First-principles data

Compound & Symmetry & Case & Theory & Remark & Result \\
\hline
IGZO & R3m, No. 160 & Mn on the In site, ordered model, charge +1, 3 unpaired electrons, no free-carrier scattering, 1e20 defects/cm³ & r²SCAN + T-matrix and Boltzmann transport & this method missed its lab check on dopants that give free carriers; the defect's scattering is probably a little low; leaves out scattering by the defect's spin or reorientation; the change in the bonds probably reaches beyond the atoms calculated; the real, disordered material conducts heat much less well & mean phonon relaxation rate due to defect scattering at 0.5 THz 0.012 ns⁻¹; mean phonon relaxation rate due to defect scattering at 1 THz 0.19 ns⁻¹; mean phonon relaxation rate due to defect scattering at 1.5 THz 1.0 ns⁻¹; mean phonon relaxation rate due to defect scattering at 2 THz 3.0 ns⁻¹; mean phonon relaxation rate due to defect scattering at 3 THz 40 ns⁻¹; mean phonon relaxation rate due to defect scattering at 4 THz 52 ns⁻¹ \\
cubic indium monoarsenide & F-43m, No. 216 & Mg interstitial, charge +2, no free-carrier scattering, 1e20 defects/cm³ & PBEsol (partly with r²SCAN force constants) + T-matrix and Boltzmann transport & the same calculation in r2SCAN missed its lab check on dopants that give free carriers; the defect's scattering is probably a little low; the host's gap nearly or wholly closes in this functional & mean phonon relaxation rate due to defect scattering at 0.5 THz 0.048 ns⁻¹; mean phonon relaxation rate due to defect scattering at 1 THz 3.0 ns⁻¹; mean phonon relaxation rate due to defect scattering at 1.5 THz 55 ns⁻¹; mean phonon relaxation rate due to defect scattering at 2 THz 74 ns⁻¹ \\